{"formula": "Sr3MnTi2O9", "sg": "P-3m1", "xc": "r2SCAN+U with the gap of HSE06, with independent particles", "film extinction coefficient at 248 nm": 1.09, "film refractive index at 248 nm": 2.77}
{"formula": "Cs3Tl7Bi4", "sg": "C2/m", "xc": "r2SCAN+rVV10, with independent particles", "film extinction coefficient at 248 nm": 1.96, "film refractive index at 248 nm": 1.01}
{"formula": "La2ZnFeO6", "sg": "R-3", "xc": "r2SCAN with the gap of HSE06, with independent particles", "film extinction coefficient at 248 nm": 1.22, "film refractive index at 248 nm": 2.82}
{"formula": "As8Te3", "sg": "R-3m", "xc": "r2SCAN+D4, with independent particles", "film extinction coefficient at 248 nm": 2.49, "film refractive index at 248 nm": 1.24}
{"formula": "spinel manganese thiochromite", "xc": "r2SCAN with the gap of HSE06, with independent particles", "film extinction coefficient at 248 nm": 1.39, "film refractive index at 248 nm": 2.70}
{"formula": "CrSbO4 (chromium antimonate)", "sg": "Cmmm", "xc": "r2SCAN+U with the gap of HSE06, with independent particles", "film extinction coefficient at 248 nm": 0.18, "film refractive index at 248 nm": 2.48}
{"formula": "ScHfSn", "sg": "P63/mmc", "xc": "r2SCAN, with independent particles", "film extinction coefficient at 248 nm": 2.38, "film refractive index at 248 nm": 2.37}
{"formula": "SrV4O10", "sg": "P-1", "xc": "r2SCAN+U with the gap of HSE06, with independent particles", "film extinction coefficient at 248 nm": 0.54, "film refractive index at 248 nm": 2.90}
{"formula": "Sr2Fe3O3Se2", "sg": "Pbam", "xc": "r2SCAN with the gap of HSE06, with independent particles", "film extinction coefficient at 248 nm": 0.58, "film refractive index at 248 nm": 2.69}
{"formula": "Ba3Ti3O8", "sg": "C2/m", "xc": "r2SCAN, with independent particles", "film extinction coefficient at 248 nm": 1.16, "film refractive index at 248 nm": 2.34}
{"formula": "As5Se8", "sg": "F-43m", "xc": "r2SCAN+rVV10, with independent particles", "film extinction coefficient at 248 nm": 2.56, "film refractive index at 248 nm": 1.90}
{"formula": "InZr4N3", "sg": "P63/mmc", "xc": "r2SCAN, with independent particles", "film extinction coefficient at 248 nm": 1.62, "film refractive index at 248 nm": 2.23}
{"formula": "GdPd2O4", "sg": "I41/a", "xc": "r2SCAN, with independent particles", "film extinction coefficient at 248 nm": 1.05, "film refractive index at 248 nm": 1.99}
{"formula": "Ag3GeTe4", "sg": "I-42m", "xc": "r2SCAN+rVV10, with independent particles", "film extinction coefficient at 248 nm": 1.73, "film refractive index at 248 nm": 2.44}
{"formula": "InSb2Te", "sg": "P-3m1", "xc": "r2SCAN+rVV10, with independent particles", "film extinction coefficient at 248 nm": 2.66, "film refractive index at 248 nm": 1.62}
{"formula": "Ba4Ir3O10", "sg": "Cmce", "xc": "r2SCAN, with independent particles", "film extinction coefficient at 248 nm": 0.64, "film refractive index at 248 nm": 2.73}